Computed values

Task: estimate the r²SCAN result for the Mg$_{\mathrm{Si}}$–C$_{\mathrm{i}}$ pair in 4H-carborundum (Si k-site, spin moment 1 μB at q = +1, 0 μB at q = 0, not the ground-state structure at q = 0 but a metastable one) (remark: it has rearranged away from the named sites).
Answer: generalised configuration coordinate offset ΔQ between the +1 and 0 charge states 1.57 amu^½ Å and maximum atomic displacement between charge states +1 and 0 0.22 Å